DFT results

bare ruthenium(0001), reaction Ru(tmm)(CO)3 → C7H5O3Ru* + H* (by C-H scission; Ru(tmm)(CO)3 = tricarbonyl(trimethylenemethane)ruthenium) at a full inhibitor layer of HCOOH (bound by HCOOH → CHO2* + ½ H2; 7.6 per nm²), less one molecule per cell,, 1.57 nm² periodic slab model
functional: r²SCAN+rVV10
remark: an unconfirmed saddle; the inhibitors move aside, over an unknown barrier
C–H distance between the reacting atoms in the transition state: 1.61 Å
H–Ru distance between the reacting atoms in the transition state: 1.63 Å
C–Ru distance between the reacting atoms in the transition state: 2.13 Å